Simulation summary

Compound & Symmetry & System & Method & Remark & Result \\
\hline
Al$_2$SnB$_2$O$_6$F$_2$ & I4$_1$/amd & evaluated at temperature T = 600 K & DFT (r2SCAN) & - & median MFP of heat-carrying phonons 18 nm; median velocity of the phonons responsible for heat conduction 2.5 km/s; median lifetime of heat-carrying phonons 5.9 ps \\
SnPdAg$_2$F$_8$ & P-1 & - & DFT (r2SCAN) & - & static dielectric constant 6 \\
Zr$_2$SeS$_3$ & C2/m & - & r²SCAN+rVV10 & - & 1D u$_{rms}$(Zr) at 0 K 0.042 angstrom; 1D u$_{rms}$(Se) at 0 K 0.042 angstrom; 1D u$_{rms}$(S) at 0 K 0.050 angstrom \\
vanadyl molybdate & P4/n & evaluated at temperature T = 600 K & r²SCAN+U+rVV10 & - & κ-weighted median phonon group velocity for transport along the most conductive direction 2.3 km/s; median τ$_{ph}$ (heat carriers, highest-κ direction) 4.6 ps \\
GaIn$_3$N$_4$ & Cm & - & DFT (r2SCAN) & - & Fröhlich α for holes 0.71; dimensionless Fröhlich coupling strength for conduction electrons 0.15 \\
AsSe$_2$ & C2/m & positive charge carriers (holes) & r²SCAN+SOC & The undoped crystal's own electrons and holes change the coefficient by 10 μV/K or more up to 10¹⁹ per cm³ at 900 K, and the second set's often at heavier doping and lower temperature too. Those values hang on the gap, and on giving electrons and holes the same relaxation time. r2SCAN usually makes a gap too narrow. HSE06 gives these bands a gap of 1.06 eV & maximum S²σ/τ at 300 K 12 ×10¹⁰ W/(m K² s); maximum S²σ/τ at 600 K 28 ×10¹⁰ W/(m K² s); maximum S²σ/τ at 900 K 53 ×10¹⁰ W/(m K² s) \\
CoZr$_2$ & I4/mcm & - & DFT (r2SCAN) & - & 1D u$_{rms}$(Zr) at 298 K 0.084 angstrom; 1D u$_{rms}$(Co) at 298 K 0.089 angstrom \\
CuSO$_4$·3H$_2$O & Cc & - & DFT (r2SCAN) & - & shortest H–O bond length 0.98 angstrom; shortest S–O bond length 1.47 angstrom; shortest Cu–O bond length 1.95 angstrom \\
MoGa$_2$MnO$_6$ & C2/c & - & r²SCAN+U & - & rms displacement of Mn along the a axis at 298 K 0.099 angstrom; root-mean-square displacement of manganese atoms along b at 298 K 0.073 angstrom; root mean square atomic displacement (Mn, ∥ c, 298 K) 0.074 angstrom; rms displacement of Ga along the a axis at 298 K 0.068 angstrom; root-mean-square displacement of gallium atoms along b at 298 K 0.071 angstrom; root mean square atomic displacement (Ga, ∥ c, 298 K) 0.065 angstrom \\
NdPt3B & P4mm & - & r²SCAN+SOC & The undoped crystal's own electrons and holes change the coefficient by 10 μV/K or more up to 10²¹ per cm³ at 300 K, up to 10²¹ at 600 K and up to 10²¹ at 900 K, and the second set's often at heavier doping and lower temperature too. Those values, of which some even have their sign reversed, hang on the overlap, and on giving electrons and holes the same relaxation time. r2SCAN can close a real gap. In the DFT code and without spin-orbit coupling, HSE06 gives these bands no gap & intrinsic Seebeck coefficient at 300 K with DOS scattering 3 uV/K; intrinsic Seebeck coefficient at 600 K with DOS scattering 8 uV/K; intrinsic Seebeck coefficient at 900 K with DOS scattering 10 uV/K \\
Mg$_3$CaO$_4$ & Cmmm & - & DFT (r2SCAN) & - & maximum phonon frequency 682 cm-1; frequency of the highest longitudinal optical (LO) mode at the Γ point 682 cm-1; centroid of the phonon DOS 358 cm-1; Debye temperature from the mean phonon frequency 688 K; largest phonon band gap 0 cm-1; zero-point energy correction 66.7 meV per atom \\
bismuth diselenide & C2/m & - & r²SCAN+SOC & The undoped crystal's own electrons and holes change the coefficient by 10 μV/K or more up to 10¹⁹ per cm³ at 600 K and up to 10²⁰ at 900 K, and the second set's often at heavier doping and lower temperature too. Those values, of which some even have their sign reversed, hang on the gap, and on giving electrons and holes the same relaxation time. r2SCAN usually makes a gap too narrow. HSE06 gives these bands a gap of 0.45 eV & thermopower S (undoped, T = 300 K) -178 uV/K; thermopower S (undoped, T = 600 K) -67 uV/K; thermopower S (undoped, T = 900 K) -40 uV/K \\
Ca(H2PO4)2·H2O & P-1 & - & r²SCAN+rVV10 & - & 1D u$_{rms}$(Ca) at 0 K 0.049 angstrom; 1D u$_{rms}$(H) at 0 K 0.133 angstrom; 1D u$_{rms}$(P) at 0 K 0.046 angstrom; 1D u$_{rms}$(O) at 0 K 0.068 angstrom \\
wadeite-type SnRb$_2$Si$_3$O$_9$ & - & evaluated at temperature T = 300 K & DFT (r2SCAN) & - & upper cut-off frequency enclosing 50% of the integrated spectral thermal conductivity κ(ω) for 100 nm grains 61 cm-1; upper cut-off frequency enclosing 90% of the integrated spectral thermal conductivity κ(ω) for 100 nm grains 280 cm-1 \\
La$_5$P$_4$S & Immm & - & DFT (r2SCAN) & - & unscreened plasma frequency 3.0 eV; ⟨v_F²⟩^(1/2) 0.65 ×10⁶ m/s; density of states at the Fermi level for both spins 0.22 per eV per atom; EPC constant λ 0.17; electron–phonon transport coupling constant λ$_{tr}$ 0.20; median phonon energy weighted by α_tr²F(ω)/ω 26 meV \\
C15 Laves phase BaPd2 & Fd-3m & - & DFT (r2SCAN) & - & unscreened plasma frequency 2.0 eV; ⟨v_F²⟩^(1/2) 0.40 ×10⁶ m/s; density of states at the Fermi level for both spins 0.20 per eV per atom; EPC constant λ 0.13; electron–phonon transport coupling constant λ$_{tr}$ 0.13; median phonon energy weighted by α_tr²F(ω)/ω 8.9 meV \\
Bi$_4$GeSe$_7$ & P-3m1 & - & HSE06+SOC & - & 300 K conductivity-to-relaxation-time ratio (undoped) 0.0065 ×10¹⁸ per Ω m s; 600 K conductivity-to-relaxation-time ratio (undoped) 0.19 ×10¹⁸ per Ω m s; 900 K conductivity-to-relaxation-time ratio (undoped) 0.84 ×10¹⁸ per Ω m s \\
silver(II) disulfate & P-1 & - & DFT (r2SCAN) & - & maximum phonon frequency 1340 cm-1; centroid of the phonon DOS 492 cm-1; Debye temperature from the mean phonon frequency 945 K; largest phonon band gap 233 cm-1; zero-point energy correction 91.6 meV per atom; constant-volume specific heat capacity at 298 K 0.573 kJ/(kg K) \\
GdCsP$_4$O$_{12}$ & P2$_1$/c & evaluated at temperature T = 600 K & DFT (r2SCAN) & - & median MFP of heat-carrying phonons 4.7 nm; median velocity of the phonons responsible for heat conduction 1.9 km/s; median lifetime of heat-carrying phonons 2.8 ps \\
Mn$_3$CoO$_8$ & R-3m & evaluated at temperature T = 300 K & r²SCAN+U+rVV10 & - & upper cut-off frequency enclosing 50% of the integrated spectral thermal conductivity κ(ω) for 100 nm grains 170 cm-1; upper cut-off frequency enclosing 90% of the integrated spectral thermal conductivity κ(ω) for 100 nm grains 325 cm-1 \\
strontium gallium tantalate & I4/m & conduction electrons & r²SCAN+SOC & - & Seebeck coefficient at 300 K and a carrier concentration of 1e+18 cm⁻³ -592 uV/K; Seebeck coefficient at 300 K and a carrier concentration of 1e+19 cm⁻³ -396 uV/K; Seebeck coefficient at 300 K and a carrier concentration of 1e+20 cm⁻³ -217 uV/K; Seebeck coefficient at 300 K and a carrier concentration of 1e+21 cm⁻³ -93 uV/K \\
WSnF$_5$ & C2/c & - & r²SCAN+U & has imaginary modes & min. phonon freq. (imag. as negative) -76 cm-1; maximum phonon frequency 575 cm-1 \\
Cs2V4O9 & P42/m & at 300 K & r²SCAN+U & - & phonon thermal conductivity 1.4 W/m-K; isotopically pure lattice thermal conductivity 1.4 W/m-K; κ$_{lat}$ (grain size 100 nm) 1.3 W/m-K; thermal diffusivity due to phonons 0.76 mm²/s; C$_V$ per unit volume 1.87 MJ/(m³ K); heat-capacity-weighted phonon–phonon linewidth in per cent of frequency 3.1 \\
AgSbTeO$_6$ & P-31c & - & DFT (r2SCAN) & - & energy above the convex hull 0.0 meV per atom; crystal binding energy relative to isolated atoms 3.82 eV/atom; density ρ 6.06 g cm⁻³; energy of formation including the spin-orbit interaction -1.063 eV/atom \\
IrSbSe$_4$ & C2/m & conduction electrons & HSE06+SOC & - & Seebeck coefficient at 900 K and a carrier concentration of 1e+18 cm⁻³ -318 uV/K; Seebeck coefficient at 900 K and a carrier concentration of 1e+19 cm⁻³ -560 uV/K; Seebeck coefficient at 900 K and a carrier concentration of 1e+20 cm⁻³ -372 uV/K; Seebeck coefficient at 900 K and a carrier concentration of 1e+21 cm⁻³ -179 uV/K \\
Ba3CoSb2O9 & P-3m1 & at 300 K & r²SCAN+U & - & phonon thermal conductivity 4.6 W/m-K; isotopically pure lattice thermal conductivity 4.6 W/m-K; κ$_{lat}$ (grain size 100 nm) 3.3 W/m-K; thermal diffusivity due to phonons 1.8 mm²/s; C$_V$ per unit volume 2.49 MJ/(m³ K); heat-capacity-weighted phonon–phonon linewidth in per cent of frequency 2.3 \\
SrScO$_4$B & Pnma & evaluated at temperature T = 600 K & DFT (r2SCAN) & - & κ$_{lat}$ (a axis) 2.2 W/m-K; LTC along the b-axis 4.0 W/m-K; c-axis lattice thermal conductivity 2.2 W/m-K \\
ZnY$_2$Se$_4$ spinel & - & evaluated at temperature T = 300 K & r²SCAN+rVV10 & - & upper cut-off frequency enclosing 50% of the integrated spectral thermal conductivity κ(ω) for 100 nm grains 47 cm-1; upper cut-off frequency enclosing 90% of the integrated spectral thermal conductivity κ(ω) for 100 nm grains 135 cm-1 \\
Al$_2$CaSiO$_6$ & Cc & - & DFT (r2SCAN) & - & frequency of the most intense Raman mode 666 cm-1; percentage contribution of the strongest mode to the total integrated Raman intensity 24; Raman efficiency of the strongest peak 15 ×10⁻⁹ per cm per sr; total Raman scattering efficiency 63 ×10⁻⁹ per cm per sr; average electronic permittivity ε$_{el}$ 3.00 \\
BiCuOS & P4/nmm & - & r²SCAN+SOC & The undoped crystal's own electrons and holes change the coefficient by 10 μV/K or more up to 10¹⁹ per cm³ at 600 K and up to 10²⁰ at 900 K, and the second set's often at heavier doping and lower temperature too. Those values, of which some even have their sign reversed, hang on the gap, and on giving electrons and holes the same relaxation time. r2SCAN usually makes a gap too narrow. HSE06 gives these bands a gap of 0.97 eV & n$_i$ at 300 K 1.9e+16 per cm³; n$_i$ at 600 K 2.5e+18 per cm³; n$_i$ at 900 K 1.7e+19 per cm³ \\
Zr$_3$Ca$_5$F$_{22}$ & P2$_1$2$_1$2 & evaluated at temperature T = 300 K & DFT (r2SCAN) & - & κ$_{lat}$ (a axis) 1.6 W/m-K; LTC along the b-axis 1.5 W/m-K; c-axis lattice thermal conductivity 1.2 W/m-K \\
In$_3$YS$_6$ & P2$_1$/m & conduction electrons & HSE06+SOC & - & Seebeck coefficient at 900 K and a carrier concentration of 1e+18 cm⁻³ -496 uV/K; Seebeck coefficient at 900 K and a carrier concentration of 1e+19 cm⁻³ -305 uV/K; Seebeck coefficient at 900 K and a carrier concentration of 1e+20 cm⁻³ -154 uV/K; Seebeck coefficient at 900 K and a carrier concentration of 1e+21 cm⁻³ -66 uV/K \\